{"formula": "Sc4Ru3Si", "sg": "P4/mmm", "case": "(110) surface, 9.1 Å film", "xc": "optB88-vdW", "work function [eV]": 4.40}
{"formula": "YNi2Ga", "case": "(11-20)-oriented slab, approximately 12 Å thick, indexed in the ordered unit cell, with Sn on the outermost Ga sites", "xc": "hybrid DFT (HSE06)", "work function [eV]": 4.38}
{"formula": "Ca2Pt2Sn", "sg": "Immm", "case": "(100) surface, 6.7 Å film", "xc": "DFT (PBEsol)", "work function [eV]": 3.50}
{"formula": "D022 VPd3", "case": "(100) facet, 3.8 Å thin film", "xc": "v2-sregTM", "remark": "not the ground state", "work function [eV]": 4.89}
{"formula": "ScZr2N3", "sg": "P-3m1", "case": "(10-10) surface, 5.5 Å film", "xc": "DFT (PBEsol)", "work function [eV]": 3.92}
{"formula": "Mg2Sc2Ag3", "sg": "No. 166", "case": "(10-11) facet, 8.1 Å thin film", "xc": "HSE12s", "work function [eV]": 3.50}
{"formula": "TiZnBi", "case": "(001)-oriented slab, thickness ≈ 14 Å, indexed as {001} in the underlying tetragonal cell", "xc": "hybrid DFT (HSE06)", "work function [eV]": 4.11}
{"formula": "La4InTe3", "sg": "No. 139", "case": "(100) facet, 9.6 Å thin film", "xc": "DFT (r2SCAN)", "work function [eV]": 3.05}
{"formula": "V2W", "sg": "No. 194", "case": "(10-10) facet, 4.2 Å thin film", "xc": "hybrid DFT (HSE06)", "work function [eV]": 4.35}
{"formula": "LaIrAuAl5", "sg": "No. 44", "case": "(100) facet, 10.3 Å thin film", "xc": "mTASK", "work function [eV]": 4.01}
{"formula": "Y5PdIn4", "sg": "P4/mmm", "case": "(110) surface, 9.9 Å film", "xc": "DFT (PBEsol)", "work function [eV]": 3.47}
{"formula": "Ca3ZrPd4", "sg": "No. 123", "case": "(110) facet, 7.2 Å thin film", "xc": "DFT (r2SCAN)", "work function [eV]": 3.32}